Computed values

NbSiCl8 (C2/m), gap: HSE06, wavelength: 589, thickness: 500
functional: r2SCAN+rVV10 with independent particles and HSE06's gap, at long wavelengths
n(0) (IPA): 1.94
static birefringence Δn (IPA): 0.213

(C4H6O2)(Br2) (P-1), gap: HSE06, wavelength: 589, thickness: 500
functional: r2SCAN+D4 with independent particles and HSE06's gap, at long wavelengths
n(0) (IPA): 1.84
static birefringence Δn (IPA): 0.666

BiCs$_2$F$_6$Li (Fm-3m, no. 225), gap: HSE06, wavelength: 589, thickness: 500
functional: r2SCAN with independent particles and HSE06's gap, at long wavelengths
n(0) (IPA): 1.64
static birefringence Δn (IPA): 0.000

Li2SiO3 (C2/m), gap: HSE06, wavelength: 157, thickness: 500
functional: r2SCAN with independent particles and HSE06's gap, at long wavelengths
n(0) (IPA): 1.69
static birefringence Δn (IPA): 0.015
experimental value: Li2SiO3 (amorphous): refractive index 1.559 (at 589 nm, glass)

natisite-type lithium titanosilicate, gap: HSE06, wavelength: 589, thickness: 500
functional: r2SCAN with independent particles and HSE06's gap, at long wavelengths
n(0) (IPA): 1.80
static birefringence Δn (IPA): 0.086

AuBr$_6$CuK$_2$ (P2$_1$/c, no. 14), gap: HSE06, wavelength: 1550, thickness: 500
functional: r2SCAN+rVV10 with independent particles and HSE06's gap, at long wavelengths
n(0) (IPA): 3.38
static birefringence Δn (IPA): 1.978

dimagnesium cobalt pentahydride (I4mm, no. 107), gap: HSE06, wavelength: 589, thickness: 500
functional: r2SCAN+rVV10 with independent particles and HSE06's gap, at long wavelengths
n(0) (IPA): 2.45
static birefringence Δn (IPA): 0.305

ilmenite-type CuO$_3$V (R-3, no. 148), gap: HSE06, wavelength: 589, thickness: 500
functional: r2SCAN with independent particles and HSE06's gap, at long wavelengths
n(0) (IPA): 3.74
static birefringence Δn (IPA): 0.290

rhodium orthovanadate (P2$_1$, no. 4), gap: HSE06, wavelength: 589, thickness: 500
functional: r2SCAN with independent particles and HSE06's gap, at long wavelengths
n(0) (IPA): 3.35
static birefringence Δn (IPA): 0.551

O$_4$ThTi (I4$_1$/amd, no. 141), gap: HSE06, wavelength: 589, thickness: 500
functional: r2SCAN with independent particles and HSE06's gap, at long wavelengths
n(0) (IPA): 1.99
static birefringence Δn (IPA): 0.148

lead hafnium oxide (R3c, no. 161), gap: HSE06, wavelength: 589, thickness: 500
functional: r2SCAN with independent particles and HSE06's gap, at long wavelengths
n(0) (IPA): 2.29
static birefringence Δn (IPA): 0.018

BaC$_2$HgO$_6$ (P2$_1$/c, no. 14), gap: HSE06, wavelength: 589, thickness: 500
functional: r2SCAN with independent particles and HSE06's gap, at long wavelengths
n(0) (IPA): 1.68
static birefringence Δn (IPA): 0.242

BKSe$_3$Tl$_2$ (P2$_1$/m, no. 11), gap: HSE06, wavelength: 589, thickness: 500
functional: r2SCAN with independent particles and HSE06's gap, at long wavelengths
n(0) (IPA): 2.59
static birefringence Δn (IPA): 0.346

K3PdP2I (P21/m), gap: HSE06, wavelength: 589, thickness: 500
functional: r2SCAN+rVV10 with independent particles and HSE06's gap, at long wavelengths
n(0) (IPA): 2.38
static birefringence Δn (IPA): 0.376

Li$_6$Mn$_3$O$_{16}$Sn$_5$ (Pc, no. 7), gap: HSE06, wavelength: 589, thickness: 500
functional: r2SCAN+U with independent particles and HSE06's gap, at long wavelengths
n(0) (IPA): 1.87
static birefringence Δn (IPA): 0.083

BaBiIO$_2$ (Cmcm, no. 63), gap: HSE06, wavelength: 589, thickness: 500
functional: r2SCAN+rVV10 with independent particles and HSE06's gap, at long wavelengths
n(0) (IPA): 2.12
static birefringence Δn (IPA): 0.104

FeLi$_2$O$_3$ (Fdd2, no. 43), gap: HSE06, wavelength: 589, thickness: 500
functional: r2SCAN+U with independent particles and HSE06's gap, at long wavelengths
n(0) (IPA): 2.48
static birefringence Δn (IPA): 0.115

Ruddlesden-Popper Ba2PbO4 (I4/mmm), gap: HSE06, wavelength: 589, thickness: 500
functional: r2SCAN with independent particles and HSE06's gap, at long wavelengths
n(0) (IPA): 2.09
static birefringence Δn (IPA): 0.083

CdAs (P42/mnm), gap: HSE06, wavelength: 589, thickness: 500
functional: r2SCAN+rVV10 with independent particles and HSE06's gap, at long wavelengths
n(0) (IPA): 3.78
static birefringence Δn (IPA): 0.260

Br$_7$CuLiNb (C2, no. 5), gap: HSE06, wavelength: 589, thickness: 500
functional: r2SCAN+rVV10 with independent particles and HSE06's gap, at long wavelengths
n(0) (IPA): 2.63
static birefringence Δn (IPA): 0.503

dibismuth tetroxide (C2/c, no. 15), gap: HSE06, wavelength: 589, thickness: 500
functional: r2SCAN with independent particles and HSE06's gap, at long wavelengths
n(0) (IPA): 2.49
static birefringence Δn (IPA): 0.143

GeSeTe$_2$Ti (Pnma, no. 62), gap: HSE06, wavelength: 589, thickness: 500
functional: r2SCAN+D4 with independent particles and HSE06's gap, at long wavelengths
n(0) (IPA): 4.40
static birefringence Δn (IPA): 1.529

O$_6$Sr$_2$TaV (C2/m, no. 12), gap: own, wavelength: 589, thickness: 500
functional: r2SCAN+U with independent particles and r2SCAN+U's gap, at long wavelengths
n(0) (IPA): 2.30
static birefringence Δn (IPA): 0.086

matlockite-type bismuth(III) oxyiodide, gap: HSE06, wavelength: 589, thickness: 500
functional: r2SCAN+rVV10 with independent particles and HSE06's gap, at long wavelengths
n(0) (IPA): 2.64
static birefringence Δn (IPA): 0.227